{"compound": "gaseous RhF5 in the saturated vapor over solid Rh4F20", "system": "molecular crystal, sp. gr. P21/c, Z(primitive) = 2", "method": "r2SCAN-D4//rev-vdW-DF2", "remark": "the same calculation in rev-vdW-DF2 missed its lab check on differences between like compounds; melting and decomposition are ignored; the crystal's vibrations may need more k-points; a free molecule has an imaginary mode; a free molecule's electronic state is unsure", "mole fraction at T(P_vap = 1 Torr)": 1.5e-07}
{"compound": "*SiCl(CH3)3 → *Si(CH3)3 + *Cl over Mo(110)", "method": "harmonic transition-state theory on rev-vdW-DF2", "remark": "this method missed its lab check on barriers", "base-10 logarithm of the forward reaction rate constant in s⁻¹ at 200 °C": 8.4, "base-10 logarithm of the forward reaction rate constant in s⁻¹ at 300 °C": 9.0, "base-10 logarithm of the forward reaction rate constant in s⁻¹ at 400 °C": 9.5, "log₁₀(k_−1/s⁻¹), reverse step, per site with θ = 1 for each reacting adsorbate, T = 300 °C": -3.9, "common logarithm of the reaction probability per molecule striking the surface from the gas at 300 °C": -1.3}
{"compound": "wurtzite GaN", "space_group": "P63mc", "system": "vacancy of N, charge +2, spin 1/2, about C3v symmetry, nucleus: Ga with 3 N at 1.88 Å, 3.58 Å from the atom with the most spin", "method": "HSE06 hybrid DFT", "remark": "this charge is never the stable one", "CQ(⁶⁹Ga) [MHz]": 93.3, "asymmetry parameter of the electric-field-gradient (EFG) tensor": 0.00, "integrated spin magnetization in the atom's Voronoi volume [electrons]": 0.118, "site-projected net spin of p character (PAW sphere) [electrons]": 0.024, "integrated d spin density inside the atomic PAW sphere [electrons]": 0.006}
{"compound": "rock salt AlN with Cr on 50% of the cation sites", "system": "stress-free, one quasi-random Al24Cr24N48 cell", "method": "r2SCAN+rVV10", "remark": "an electronic state is unsure", "cell volume normalised by the number of cation sites [Å³]": 17.37, "overall spin moment of the cell obtained from a parallel-spin initial guess [Bohr magnetons]": 72}
{"compound": "aqueous [Ti(C3H3O4)2(OH)2(H2O)]", "system": "distorted octahedral, singlet, ligand bound by 3 carboxyl O, protonated at carboxyl O ×2; ligand, in any protonation state: malonate", "method": "B3LYP-D4/C-PCM with no outer waters", "d_min(Ti–O_carboxyl) [Å]": 1.941, "d_max(Ti–O_carboxyl) [Å]": 2.175, "d_min(Ti–OH) [Å]": 1.794, "length of the longest titanium–hydroxide bond [Å]": 1.817, "Ti–OH2 bond length [Å]": 2.214}
{"compound": "gaseous ZrH3⁻", "system": "triplet, anion of: zirconium trihydride", "method": "PBE0-D3(BJ)//ωB97X-D3(BJ)", "remark": "the singlet is spin-contaminated, so the true gap may differ much; a ground state's spin is unsure", "electronic energy difference (singlet minus triplet) [eV]": 0.11}
{"compound": "Si dangling bond backed by two C and one N near the nitrided SiO2/4H-SiC(11-20) interface", "system": "0.6 Å into the 4H-SiC from interface 2, total charge 0, reaction: Si-H + H′2 → Si-H′ + HH′", "method": "r2SCAN + harmonic transition-state theory", "remark": "one path at one site in one model; only H's modes are counted; no tunnelling; the same calculation in HSE06 missed its lab check", "factor by which the forward reaction is faster with hydrogen than with deuterium at 125 °C": 2.3, "factor by which the forward reaction is faster with hydrogen than with deuterium at 400 °C": 2.1, "KIE (kH/kD) of the reverse reaction at 125 °C": 1.8, "KIE (kH/kD) of the reverse reaction at 400 °C": 1.9}
{"compound": "entrance-channel complex of the gas-phase MoO2F2 + N2H4 → MoO(NH2NH)(OH)F2 addition", "system": "S = 0", "method": "ωB97X-D3(BJ)", "ΔS(298 K, 1 bar) relative to separated reactants [J/(mol K)]": -164.0, "total Hirshfeld charge of the reactant 1 fragment [e]": -0.28}